Simulation summary

In₂Hf₂O₇ (No. 12), same cell size and shape as In₂Ge₂O₇ by DFT-PBE → me* 0.43 mₑ